According to WC, a (001) film of ZrTiSn (about 8 Å thick (on the ordered crystal's own axes), with Pb for the outermost Sn) has an E_vac − EF of 3.35 eV. At the GGA-PBEsol level, the (010) surface of La3Bi7 [Cmmm] (13.1 Å film) shows an E_vac − EF of 3.51 eV. According to HISS, a two-dimensional (2D) nanosheet of Mo2TaS6 has an E_vac − EF of 6.25 eV. At the r²SCAN level, the (110) surface of TmHg [Pm-3m] (5.2 Å film) shows an E_vac − EF of 3.35 eV. According to r²SCAN, ordered Ta0.5Nb0.5Mo(110) surface [No. 123] (9.0 Å film) has an E_vac − EF of 4.56 eV. At the HSE level, IrHf2Si2(100) surface [No. 127] (9.3 Å film) shows an E_vac − EF of 4.02 eV. At the GGA-PBEsol level, Pd2ScY(110) surface [No. 123] (4.7 Å film) shows an E_vac − EF of 3.21 eV. At the PBEsol+SOC level, the (11-20) surface of BaPdAs [P-6m2] (6.5 Å film) shows an E_vac − EF of 3.22 eV. According to r²SCAN+rVV10, the (110) surface of Fe2PtPdNi2 [P4/mmm] (5.6 Å film) has an E_vac − EF of 4.88 eV. According to PBEsol+SOC, a slab cut parallel to the (001) plane of Mo2Nb6Hf (about 9 Å thick (on the ordered crystal's own axes), with Ta for the outermost Nb) has an E_vac − EF of 3.80 eV. At the DFT-LDA level, a (010) film of CaMg2Cu2 (about 9 Å thick (on the ordered crystal's own axes)) shows an E_vac − EF of 3.43 eV. At the r²SCAN+SOC level, the (010) surface of Ti2TaMo6 [C2/m] (19.8 Å film) shows an E_vac − EF of 4.70 eV. According to HSE, InTa3(110) surface [No. 123] (4.8 Å film) has an E_vac − EF of 4.84 eV. According to SOGGA, a slab cut parallel to the (0001) plane of Ga2Mn2Si (about 10 Å thick (on the ordered crystal's own axes), with Al for the outermost Ga) has an E_vac − EF of 4.03 eV. At the PBEsol+D3 level, the (110) surface of AgZnTe2 [I-42d] (4.4 Å film) shows an E_vac − EF of 5.50 eV. According to r²SCAN, Ag4LaMg5(101) surface [No. 123] (9.7 Å film) has an E_vac − EF of 3.58 eV. According to HISS, Al5Rh4Nb(110) surface [No. 123] (6.3 Å film) (remark: doubtful: the k-mesh, or the interpolation on it, may be too coarse) has an E_vac − EF of 4.58 eV. At the HSE level, Zn2AgAu2Sr(10-10) surface [No. 164] (15.4 Å film) shows an E_vac − EF of 3.97 eV. At the HSE level, PbYbLi(11-20) surface [No. 187] (4.8 Å film) shows an E_vac − EF of 3.42 eV. At the rev-vdW-DF2 level, a slab cut parallel to the (0001) plane of Sn3Cu2 (about 8 Å thick) shows an E_vac − EF of 4.31 eV. According to mBEEF, NiRh2Ta(100) surface [No. 139] (7.7 Å film) has an E_vac − EF of 4.61 eV. According to r²SCAN+SOC, the (101) surface of Ir3Si [I4/mcm] (8.7 Å film) has an E_vac − EF of 5.13 eV. At the r²SCAN+SOC level, Zn2Pd8As(001) surface [No. 71] (19.7 Å film) shows an E_vac − EF of 4.91 eV. According to v2-sregTM, PtNbGe(010) surface [No. 62] (3.9 Å film) has an E_vac − EF of 4.47 eV.